Calculated properties

Calculations on Y6AgAl2 in Immm with r²SCAN yield an atomic volume of 28 Å³ per atom. Calculations on Mg2FeNi5B2 in P4/mbm with r²SCAN yield a formation enthalpy of -0.3 eV per atom.